DFT results

## Pb6STe5 [C2/m], +2% biaxial strain in the (010) plane
vdW-DF3-opt2 results
calculated VBM–CBM gap: 0.51 eV